Formula  Symmetry  Method  Remark  Result
tetragonal C₈H₂₄MnN₂Se₁₀Sn₄  I4̄  r²SCAN+rVV10  -  H–C nearest-neighbor distance 1.09 Å; N–C nearest-neighbor distance 1.49 Å; Sn–Se nearest-neighbor distance 2.48 Å; Mn–Se nearest-neighbor distance 2.53 Å
Y4Al2O9  P21/c  DFT-r2SCAN  -  B/G 1.76; vl 7.08 km s⁻¹; transverse sound velocity 4.02 km s⁻¹; average sound velocity 4.47 km s⁻¹; θ_Debye 559 K; minimum lattice contribution to the thermal conductivity 1.5 W/(m·K)
Pt2HfIn  P63/mmc  DFT-r2SCAN  -  In 5p orbital occupancy per atom 2.4; In 5p-band center vs. EF (occupied states) -3.62 eV
BiIn3Te6  P21/m  r²SCAN+rVV10  -  single-crystal elastic constant C46 5.1 GPa
monoclinic rubidium lithium osmium oxide RbLiOs₂O₈  C2/m  r²SCAN shifted to the HSE06 gap  -  computed excess of the optical onset over the energy gap 0.16 eV; optical absorption edge at 10 μm⁻¹ (direct transitions only) 2.50 eV; optical absorption coefficient for vertical transitions at a wavelength of 589 nm 1.3 per μm; limiting efficiency of a 0.5-micrometre-thick solar cell based on the direct absorption spectrum 16.0 %
rhombohedral La₃Cu₂Al₇ intermetallic  R3̄m  DFT-r2SCAN  -  average partial charge on lanthanum by Bader partitioning 1.18 e; average partial charge on copper by Bader partitioning -1.58 e; average partial charge on aluminum by Bader partitioning -0.05 e
hexagonal BaCu₂Sn intermetallic  P6₃/mmc  DFT-r2SCAN  -  electric field gradient Vzz at Ba -10.9 ×10²¹ V/m²; EFG asymmetry parameter η at the Ba site 0.00; Ba quadrupolar coupling constant CQ (absolute value) 62.2 MHz; highest NQR transition frequency for Ba 31.1 MHz; electric field gradient Vzz at Cu 6.07 ×10²¹ V/m²; EFG asymmetry parameter η at the Cu site 0.00
monoclinic MnAu₆Sn intermetallic  C2/m  DFT-r2SCAN  -  ρλ along the worst axis 16.0 ×10⁻¹⁶ Ω m²; current spin polarisation P 40 %
triclinic lead copper fluoride PbCuF₆  P1̄  DFT-HSE06  -  computed smallest direct band-gap energy Eg,dir 2.84 eV
La4RhAg3  P4/mmm  DFT-r2SCAN  -  D(EF) 0.86 per eV per atom
tetragonal calcium lanthanum selenide CaLaSe₂  I4₁/amd  r²SCAN+rVV10  -  electric field gradient Vzz at Ca -0.77 ×10²¹ V/m²; EFG asymmetry parameter η at the Ca site 0.00; Ca quadrupolar coupling constant CQ (absolute value) 0.756 MHz; highest NQR transition frequency for Ca 0.162 MHz; electric field gradient Vzz at La 2.01 ×10²¹ V/m²; EFG asymmetry parameter η at the La site 0.00
triclinic C₁₃H₁₁NNiO₆  P1̄  r²SCAN+rVV10  -  effective mass of electrons 13.00 m₀
triclinic Ni₄Mo₄O₁₇(O₂)  P1  r²SCAN+U  -  bulk modulus K 51 GPa
double perovskite Sr₂SmBiO₆  -  DFT-r2SCAN  4f levels left out  energy above the convex hull 0.0 meV/atom; mass per unit volume 6.84 g/cm³; formation energy per atom including spin-orbit coupling -2.580 eV/atom
monoclinic Ag₃In₂Ga₂ intermetallic  C2/m  DFT-r2SCAN  -  ħω_p (intraband, unscreened) 6.22 eV; lowest unscreened intraband plasma energy over electric-field directions 5.61 eV; lowest-energy plasmon 11.30 eV; −Re(ε)/Im(ε) at a wavelength of 633 nm 0.73; solar absorptance of an opaque sample 25 %; luminous transmittance of a 10 nm thick film 14 %
tetragonal Y₂CoNi₃Ga₄ intermetallic  P4̄m2  DFT-r2SCAN  -  Y 4d orbital occupancy per atom 2.0; Y 4d-band center vs. EF (occupied states) -2.56 eV; Co 3d orbital occupancy per atom 7.9; Co 3d-band center vs. EF (occupied states) -1.83 eV; Ni 3d orbital occupancy per atom 8.9; Ni 3d-band center vs. EF (occupied states) -1.92 eV